silicon (100)-(2×1) with a single bromine on each dimer atom, etch step (*Si)2SiBr2 → the surface without it + SiBr2(g) (SiBr2 leaving; once the site has reacted with 1 Br2), cell area 1.18 nm² | r²SCAN+rVV10 (remark: includes the strain of a crowded layer; one ligand starts as a bridge to another atom) | zero-point correction to the reaction energy (to the separated products): -0.09 eV